intermetallic Nb₂AuIn [I4/mmm] / r²SCAN / quadrupole coupling size (In): 266 MHz / highest NQR line (In): 44.4 MHz
Rb2Pd3S4 [Fmmm] / r²SCAN / quadrupole coupling size (S): 2.92 MHz / highest NQR line (S): 1.50 MHz
K₃NaMg₂Cl₈ (potassium sodium magnesium chloride) [P3̄m1] / r2SCAN+rVV10 / quadrupole coupling size (Mg): 6.13 MHz / highest NQR line (Mg): 1.84 MHz
BaSrIr2Si2 [P4mm] / r2SCAN+rVV10 / quadrupole coupling size (Sr): 30.5 MHz / highest NQR line (Sr): 5.09 MHz